First-principles data

compound, space group, theory, computed smallest direct gap [eV]
K₂PdP₂, "Cmcm, orthorhombic", HSE, 1.88